DFT results

KU2Se6 (space group Immm); DFT (LDA) (remark: doubtful: the k-mesh, or the interpolation on it, may be too coarse); magnetic moment per atom: 0.39 μB per atom
monoclinic C₈H₆Te₂ (space group #14); rVV10; lowest optical phonon frequency at Γ (imaginary shown as negative): 29.68 cm⁻¹
D022 Pt₃V (space group #139); AM05; density of states within about 0.2 eV of the Fermi energy: 0.958 states/eV per atom; mean Fermi speed: 3.009 10⁵ m/s; spin polarisation in the vicinity of the Fermi level: 26.66 %; largest on-site spin moment: 0.531 μB; vs observed: Pt3V (phase not stated): ordered moment 1 μB (for V, 1.7 K, atomically ordered)
Ti2VSSe5 (space group P3m1); r²SCAN+D3(BJ); density: 5.081 g/cm^3; average nearest-neighbor distance: 2.498 Å; cell parameter a: 3.476 Å; c-axis length: 17.92 Å; Ti-site bond length averaged over the 6 nearest neighbours: 2.533 Å
monoclinic TiTaSi₄ (space group #13), -0.75% biaxial strain in the (100) plane; PET-OMat-S (machine-learned potential); E(ε) − E(0): 1.872 meV per atom; mean biaxial stress (tension positive): -2.784 GPa
TlVF6 (space group R-3), on the lattice of TlCrF6; DFT-r2SCAN (remark: doubtful); Hill-averaged shear modulus GH: 17.66 GPa; aggregate Young's modulus Y (VRH): 47.73 GPa; stiffness matrix element C11: 96.00 GPa; stiffness matrix element C12: 42.46 GPa; stiffness matrix element C13: 32.05 GPa
ReSeTe, 2D slab; r²SCAN+rVV10; density of states within about 0.2 eV of the Fermi energy: 0.666 states/eV per atom
orthorhombic PdNbSi (space group #62), -1% uniaxial strain along [100]; DFT-HSE06; calculated energy gap: 0.00 eV